First-principles data

* YScAgCu (F-43m), (110) surface, 7.2 Å film: hybrid DFT (HSE06) computed band gap 0.00 eV